First-principles data

Within r2SCAN+rVV10, ThTlLiS$_3$ [Cmcm] is found to have a shortest Li–S distance of 2.39 Å, a shortest Th–S distance of 2.78 Å and a shortest Tl–S distance of 3.21 Å.
RbK2CdCl5 [Immm] was studied in r2SCAN+rVV10, where its average QTAIM atomic volume of Rb equals 30.7 Å³, its average QTAIM atomic volume of K equals 21.4 Å³, its average QTAIM atomic volume of Cd equals 15.1 Å³ and its average QTAIM atomic volume of Cl equals 34.2 Å³.
Within DFT-r2SCAN, Sn$_3$Ba$_2$ [Cmce] is found to have a DOS(E$_F$) (with SOC) of 0.60 per eV per atom.
ZnAgHf$_2$ [P4mm] was studied in DFT-r2SCAN, where its ε$_2$^inter(3 eV) equals 18 and its ε$_2$^inter(5 eV) equals 7.5.
Zn$_2$Rh$_3$Hf [P-3m1] was studied in DFT-r2SCAN, where its V/N equals 14.5 Å^3/atom.
Within DFT-r2SCAN, magnesium oxide [P4$_2$/mnm] is found to have an E$_{form}$ of -2.83 eV atom⁻¹. Measurements on MgO (periclase, Fm-3m) find a formation enthalpy of -601.7 kJ/mol (298 K, coarse crystals).
Within r2SCAN+SOC, Ba$_4$As$_2$BrCl [P2/m] is found to have a VB spin splitting of 0.00 meV, a coefficient α of the SOC-induced valence-band spin splitting of 0.00 eV Å, a spin-splitting energy ΔE (CB) of 0.00 meV and a conduction-band spin-splitting coefficient α of 0.00 eV Å.
Within r2SCAN shifted to the HSE06 gap, Cu2GaSbS4 [Pmn21] is found to have a calculated blueshift of the absorption onset from the bandgap of 0.41 eV, a threshold energy for direct absorption of 10 per micrometer of 1.89 eV, a direct absorption coefficient at 589 nm of 20 per μm and a η$_{max}$ of an ideal 0.5 μm thick solar cell (direct transitions only) of 20.7 %.